SnHg3Se4 (I-42m), Cu substituting for Sn, 1 in 4 by r²SCAN → a-axis length 6.211 angstrom, cell length c 12.47 angstrom, average distance from the dopant site to its 4 nearest neighbors 2.421 angstrom, relative change in volume per atom -4.710 %